First-principles data

Within transition-state theory on HSE06-D3(BJ)//r2SCAN+rVV10, the reaction F* + HfCl4 → Cl* + HfFCl3 at a full inhibitor layer of aniline (bound by aniline → aniline*; 3.3 per nm²) on amorphous HfO₂ with 6.7 × 10¹⁴ F atoms/cm² (1.19 nm² periodic slab, gas held at 10 Pa) (remark: not checked against measurements; one patch of a glass that a learned potential made; the slab has a lower form; with estimated vibrations) is found to have a log10 k in s⁻¹ for the product desorption step at 250 °C of 12.8.
The reaction CoCp(CO)2 → Co(CO)2* + C5H5* (CoCp(CO)2 = dicarbonyl(cyclopentadienyl)cobalt) on bare Cu(111) surface (in-plane cell area 0.88 nm²) was studied in rev-vdW-DF2//r2SCAN+rVV10 (remark: r2SCAN+rVV10 missed its lab check on barriers; a lower path may exist; a structure isn't fully relaxed; its electronic state is in doubt; the path was followed in a higher electronic state; the saddle may be that of another motion), where its activation barrier from the adsorbed state equals 0.62 eV and its TS energy relative to separated reactants equals -0.29 eV.
Within rev-vdW-DF2//r2SCAN+rVV10, the reaction [C6H13S]* + Mo(CO)6 → [C6H13S]Mo(CO)5* + CO at a full inhibitor layer of hexanethiol (bound by HexSH → C6H13S* + ½ H2; 5.6 per nm²) on clean (100) surface of TiN (in-plane cell area 1.78 nm²) (remark: not checked against measurements; from a constrained structure, not a true saddle) is found to have a TS energy relative to separated reactants of 5.93 eV.
Within transition-state theory on optB88-vdW//r2SCAN+rVV10, the reaction AlMe2(OiPr) → AlMe(OiPr)* + Me* (AlMe2(OiPr) = isopropoxodimethylaluminium) at a full inhibitor layer of butanethiol (bound by BuSH → C4H9S* + ½ H2; 6.1 per nm²), less one molecule per cell, on bare W(110) (1.48 nm² cell, gas at 10 Pa) (remark: not checked against measurements; from a constrained structure, not a true saddle; the inhibitors move aside, over an unknown barrier; the reference layer relaxed to a lower form; the top may be a constrained point on the way into the layer; with estimated vibrations) is found to have an Arrhenius activation energy of the reaction from the adsorbed state at 250 °C of 0.83 eV, a log k (base 10, k in s⁻¹) for the surface reaction from the adsorbed state at 250 °C of 4.1, a lg(k_rev/s⁻¹), T = 250 °C of 6.2 and a log10 of the gross forward rate per site in s⁻¹ at 250 °C, not corrected for the reverse reaction of -3.0.